{"compound": "rhombohedral CuCrS2", "space_group": "No. 166", "method": "r2SCAN", "remark": "doubtful: it includes the strain energy of another functional's geometry", "enthalpy of formation [eV atom⁻¹]": -0.72}
{"compound": "Rb5Ni2FeO6", "space_group": "I-42d", "method": "PBE+U", "magnetic moment [μ_B/atom]": 0.07}